Computed values

Q: What does DFT-r2SCAN give for TiTaRe<sub>2</sub> intermetallic (Fm-3m)?
A: The rise of pressure for each kelvin at fixed volume and 300 K by r2SCAN is 4.04 MPa/K and the absolute value of the mean linear thermal expansion at 300 K by r2SCAN is 5.0 10⁻⁶/K.

Task: estimate the DFT-r2SCAN result for TiMoRe2 (Fm-3m).
Answer: rise of pressure for each kelvin at fixed volume and 300 K by r2SCAN 4.32 MPa/K and absolute value of the mean linear thermal expansion at 300 K by r2SCAN 5.0 10⁻⁶/K

Q: What does DFT-r2SCAN give for MgAl2S4 (I-4)?
A: The rise of pressure for each kelvin at fixed volume and 300 K by r2SCAN is 0.81 MPa/K and the thermoelastic relaxation strength at 300 K by r2SCAN is 2.88 parts per thousand.

Task: estimate the DFT-r2SCAN result for fluorite-type NbH2 (Fm-3m).
Answer: rise of pressure for each kelvin at fixed volume and 300 K by r2SCAN 2.92 MPa/K

Q: What does DFT-r2SCAN give for alpha-Ta2C (P-3m1)?
A: The rise of pressure for each kelvin at fixed volume and 300 K by r2SCAN is 3.55 MPa/K.

Q: What does DFT-r2SCAN give for barium fluosilicate (R-3m)?
A: The rise of pressure for each kelvin at fixed volume and 300 K by r2SCAN is 3.37 MPa/K.

Task: estimate the DFT-r2SCAN result for cubic columbium carbide.
Answer: rise of pressure for each kelvin at fixed volume and 300 K by r2SCAN 5.87 MPa/K

Q: What does DFT-r2SCAN give for TaRe (Pm-3m)?
A: The rise of pressure for each kelvin at fixed volume and 300 K by r2SCAN is 4.05 MPa/K.